Calculated properties

Compound; System; Functional; Remark; Result
bare W(110); "reaction Hf(MeCp)2Me2 → Hf(MeCp)Me2* + MeCp* (Hf(MeCp)2Me2 = dimethylbis(methylcyclopentadienyl)hafnium) at a full inhibitor layer of aniline (bound by aniline → C6H6N* + ½ H2; 2.7 per nm²), 1.48 nm² cell, gas at 10 Pa"; transition-state theory on r2SCAN+rVV10; "not checked against measurements; from a constrained structure, not a true saddle; the final products' energy is unknown; the inhibitors move aside, over an unknown barrier; with estimated vibrations"; "log₁₀ of the net reaction rate per surface site (s⁻¹) at 150 °C, side reactions ignored -60.0; log₁₀ of the net reaction rate per surface site (s⁻¹) at 250 °C, side reactions ignored -49.2; log₁₀ of the net reaction rate per surface site (s⁻¹) at 350 °C, side reactions ignored -41.8"
hydroxylated hexagonal La2O3(0001), with 10.0 OH per nm²; "reaction O-H* + Hf(NMe2)4 → O-Hf(NMe2)3* + HNMe2 (Hf(NMe2)4 = tetrakis(dimethylamido)hafnium) at a full inhibitor layer of aniline (bound by aniline + OH* → C6H6N* + H2O; 3.3 per nm²), 1.20 nm² cell, gas at 10 Pa"; transition-state theory on optB88-vdW//r2SCAN+rVV10; "not checked against measurements; a higher saddle may lie on the way; a product has no bond to the surface, and might desorb; a surface atom is drawn up, over an unknown barrier; an unconfirmed saddle; the separated products may be too high; the slab has a lower form; the surface has many forms, and lower ones may exist; with estimated vibrations"; "log₁₀ of the net reaction rate per surface site (s⁻¹) at 150 °C, side reactions ignored -21.3; log₁₀ of the net reaction rate per surface site (s⁻¹) at 250 °C, side reactions ignored -18.5; log₁₀ of the net reaction rate per surface site (s⁻¹) at 350 °C, side reactions ignored -16.8"
Si(100)-(2×1), with one H on each dimer atom; "reaction C4H10O3P* + H2O → BuPO3H2 + OH* at a full inhibitor layer of butylphosphonic acid (bound by BuPO3H2 + H* → PC4H10O3* + H2; 5.1 per nm²), 1.18 nm² cell, gas at 10 Pa"; transition-state theory on HSE06-D3(BJ)//r2SCAN+rVV10; r2SCAN+rVV10 missed its lab check on layers' densities and losses; "log₁₀ of the net reaction rate per surface site (s⁻¹) at 150 °C, side reactions ignored -8.9; log₁₀ of the net reaction rate per surface site (s⁻¹) at 250 °C, side reactions ignored -7.2; log₁₀ of the net reaction rate per surface site (s⁻¹) at 350 °C, side reactions ignored -6.0; log₁₀ of the net reaction rate per surface site (s⁻¹) at 450 °C, side reactions ignored -5.1"
SiOCH, modeled as methylated amorphous SiO2 with 2.8 Si-CH3 and 1.4 OH per nm²; reaction O-H* + Ir(MeCp)(chd) → O-Ir(MeCp)(chd·H)* (Ir(MeCp)(chd) = (1,3-cyclohexadiene)(methylcyclopentadienyl)iridium), A = 1.45 nm², P = 10 Pa; transition-state theory on optB88-vdW//r2SCAN+rVV10; "r2SCAN+rVV10 missed its lab check on sticking probabilities; one patch of a glass that a learned potential made; the product can fall back, so it assumes a further step that takes 1 s; the slab may have a lower form"; "log₁₀ of the net reaction rate per surface site (s⁻¹) at 150 °C, side reactions ignored -7.2; log₁₀ of the net reaction rate per surface site (s⁻¹) at 250 °C, side reactions ignored -8.7; log₁₀ of the net reaction rate per surface site (s⁻¹) at 350 °C, side reactions ignored -9.8; log₁₀ of the net reaction rate per surface site (s⁻¹) at 450 °C, side reactions ignored -10.6"
clean Ru(0001); "reaction [C4H9S]* + Si(OH)(OtBu)3 → OH* + [C4H9S]Si(OtBu)3 (Si(OH)(OtBu)3 = tris(tert-butoxy)(hydroxy)silane) at a full inhibitor layer of butanethiol (bound by BuSH → C4H9S* + ½ H2; 5.7 per nm²), less one molecule per cell,, A = 1.57 nm², P = 10 Pa"; transition-state theory on r2SCAN+rVV10; "not checked against measurements; a surface atom is drawn up, over an unknown barrier; an inhibitor lifts off the surface, over an unknown barrier; from a constrained structure, not a true saddle; the final products' energy is unknown; with estimated vibrations"; "log₁₀ of the net reaction rate per surface site (s⁻¹) at 150 °C, side reactions ignored -81.0; log₁₀ of the net reaction rate per surface site (s⁻¹) at 250 °C, side reactions ignored -66.0; log₁₀ of the net reaction rate per surface site (s⁻¹) at 350 °C, side reactions ignored -55.7"
clean TiN(100); "reaction [C6H13S]* + Mo(CO)6 → [C6H13S]Mo(CO)5* + CO at a full inhibitor layer of hexanethiol (bound by HexSH → C6H13S* + ½ H2; 5.6 per nm²), less one molecule per cell,, A = 1.78 nm², P = 10 Pa"; transition-state theory on optB88-vdW//r2SCAN+rVV10; "not checked against measurements; a higher saddle may lie on the way; from a constrained structure, not a true saddle; other bonds change too; with estimated vibrations"; "log₁₀ of the net reaction rate per surface site (s⁻¹) at 150 °C, side reactions ignored -30.0; log₁₀ of the net reaction rate per surface site (s⁻¹) at 250 °C, side reactions ignored -24.7; log₁₀ of the net reaction rate per surface site (s⁻¹) at 350 °C, side reactions ignored -21.0"
uncovered WC(0001) terminated by W; "reaction RuCp2 → C10H9Ru* + H* (by C-H scission; RuCp2 = bis(cyclopentadienyl)ruthenium), A = 0.88 nm², P = 10 Pa"; transition-state theory on r2SCAN+rVV10; "this method missed its lab check on sticking probabilities; a lower, reacted state exists; the adsorbed molecule has a nearly broken bond; the saddle may be that of another motion"; "log₁₀ of the net reaction rate per surface site (s⁻¹) at 150 °C, side reactions ignored 4.2; log₁₀ of the net reaction rate per surface site (s⁻¹) at 250 °C, side reactions ignored 4.2; log₁₀ of the net reaction rate per surface site (s⁻¹) at 350 °C, side reactions ignored 4.1; log₁₀ of the net reaction rate per surface site (s⁻¹) at 450 °C, side reactions ignored 4.1"
clean Cu(111); "reaction C4H10O3P* → C4H10O2P* + O* at a full inhibitor layer of butylphosphonic acid (bound by BuPO3H2 → PC4H10O3* + ½ H2; 5.4 per nm²), 1.48 nm² periodic slab model"; transition-state theory on r2SCAN+rVV10; "this method missed its lab check on layers' densities and losses; faster ways of decomposing weren't searched; other bonds change too; the product can fall back, so it assumes a further step that takes 1 s; the products may lie far above their lowest places; with estimated vibrations"; "log₁₀ of the net reaction rate per surface site (s⁻¹) at 150 °C, side reactions ignored -23.6; log₁₀ of the net reaction rate per surface site (s⁻¹) at 250 °C, side reactions ignored -19.2; log₁₀ of the net reaction rate per surface site (s⁻¹) at 350 °C, side reactions ignored -16.1"
amorphous HfO2 surface bearing 6.7 OH groups per nm²; "reaction [C4H9S]* + HfCp(OMe)3 → OMe* + [C4H9S]Hf(C5H5)(OMe)2 (HfCp(OMe)3 = (cyclopentadienyl)trimethoxohafnium) at a full inhibitor layer of butanethiol (bound by BuSH + OH* → C4H9S* + H2O; 3.3 per nm²), less one molecule per cell,, A = 1.19 nm², P = 10 Pa"; transition-state theory on r2SCAN+rVV10; "not checked against measurements; no saddle was found; one patch of a glass that a learned potential made; the products lie above the transition state; with estimated vibrations"; "log₁₀ of the net reaction rate per surface site (s⁻¹) at 150 °C, side reactions ignored -10.9; log₁₀ of the net reaction rate per surface site (s⁻¹) at 250 °C, side reactions ignored -7.4; log₁₀ of the net reaction rate per surface site (s⁻¹) at 350 °C, side reactions ignored -5.6"
amorphous Si3N4 film surface with NH2 and NH site densities of 4.3 and 4.3 nm⁻², respectively; "reaction [C6H5O]* + MoCl5 → Cl* + [C6H5O]MoCl4 at a full inhibitor layer of phenol (bound by phenol → C6H5O* + H*; 1.7 per nm²), A = 1.16 nm², P = 10 Pa"; transition-state theory on r2SCAN+rVV10; "not checked against measurements; from a constrained structure, not a true saddle; its edge-sharing tetrahedra may be unusually reactive; one patch of a glass that a learned potential made; the slab has a lower form; with estimated vibrations"; "log₁₀ of the net reaction rate per surface site (s⁻¹) at 250 °C, side reactions ignored -7.0; log₁₀ of the net reaction rate per surface site (s⁻¹) at 400 °C, side reactions ignored -5.7; log₁₀ of the net reaction rate per surface site (s⁻¹) at 550 °C, side reactions ignored -5.0"
clean Rh(111); "reaction C4H9S* → C4H8 + SH* at a full inhibitor layer of butanethiol (bound by BuSH → C4H9S* + ½ H2; 7.0 per nm²), 0.99 nm² periodic slab model"; transition-state theory on optB88-vdW//r2SCAN+rVV10; "r2SCAN+rVV10 missed its lab check on layers' densities and losses; a higher saddle may lie on the way; a lower path may exist; its electronic state is in doubt; r2SCAN+rVV10's magnetism here may be an artefact; the loss may only thin the layer; with estimated vibrations"; "log₁₀ of the net reaction rate per surface site (s⁻¹) at 150 °C, side reactions ignored -14.0; log₁₀ of the net reaction rate per surface site (s⁻¹) at 250 °C, side reactions ignored -8.9; log₁₀ of the net reaction rate per surface site (s⁻¹) at 350 °C, side reactions ignored -5.4; log₁₀ of the net reaction rate per surface site (s⁻¹) at 450 °C, side reactions ignored -2.9"
amorphous MoO3 with 4.1 OH per nm² (a model of molybdenum's native oxide), carrying the product of O-H* + Ru(C6H6)(chd) → O-Ru(C6H6)(chd·H)*; reaction Ru(C6H6)(chd·H)* + H2 → Ru(chd·H)(H2)* + C6H6, A = 1.46 nm², P = 10 Pa; transition-state theory on HSE06-D3(BJ)//r2SCAN+rVV10; "not checked against measurements; a lower path may exist; from a constrained structure, not a true saddle; its electronic state is in doubt; one patch of a glass that a learned potential made; the precursor's own reaction is doubtful; with estimated vibrations"; "log₁₀ of the net reaction rate per surface site (s⁻¹) at 150 °C, side reactions ignored -16.5; log₁₀ of the net reaction rate per surface site (s⁻¹) at 250 °C, side reactions ignored -12.8; log₁₀ of the net reaction rate per surface site (s⁻¹) at 350 °C, side reactions ignored -10.3; log₁₀ of the net reaction rate per surface site (s⁻¹) at 450 °C, side reactions ignored -8.5"